Computed values

Within DFT-HSE06, LiBeVO4 (space group Cmcm) is found to have a theoretical least direct gap of 4.59 eV.
Within DFT-HSE06, orthorhombic strontium monouranate is found to have a theoretical least direct gap of 4.04 eV.